A (11-20)-oriented surface of ordered Mg0.5Zn0.5S (R3m) (3.9 Å thick layer) was studied in PBE, where its E_vac − E_CBM equals 3.21 eV.

Within LDA, a (110) thin film of AgGaS2 (ca. 8 Å thick, in the ordered crystal's own setting, outermost S sites occupied by Te) is found to have an E_vac − E_CBM of 4.20 eV.

The (010) surface of Sr3Ca2O5 (C2/m) (5.2 Å film) was studied in PBE, where its E_vac − E_CBM equals 0.86 eV.

A (100)-oriented surface of CaMnO3 (Pnma) (5.4 Å thick layer) was studied in PBE (remark: not the ground state), where its E_vac − E_CBM equals 4.31 eV.

A two-dimensional (2D) nanosheet of In3Al2GaSe6 was studied in revPBE+D3(BJ) (remark: doubtful), where its E_vac − E_CBM equals 3.95 eV.

A (11-20)-oriented surface of ordered KSnAs0.5Sb0.5 (P3m1) (6.5 Å thick layer) was studied in PBE, where its E_vac − E_CBM equals 2.80 eV.

Within PBEsol, a (11-20)-oriented surface of ordered Ga0.4Al0.6As0.8Sb0.2 (R3m) (6.1 Å thick layer) is found to have an E_vac − E_CBM of 4.98 eV.

A (10-10)-oriented surface of ordered Sc0.5Al0.5N (R-3m) (4.4 Å thick layer) was studied in RPBE, where its E_vac − E_CBM equals 3.07 eV.